Calculated properties

compound & symmetry & case & functional & remark & result \\
\hline
RhNb$_4$ & R-3m & neutral interstitial C (C$_{\mathrm{i}}$), 35-atom cell & vdW-DF-cx & - & DOS within ~0.4 eV of E$_F$ 0.908 states/eV per atom \\
NaO$_2$Cl & C2/c & (1 0 0)-oriented surface, 11.6 Å film & HSE12 & doubtful: it includes the strain energy of another functional's geometry & γ$_{surf}$ 0.1 J m-2 \\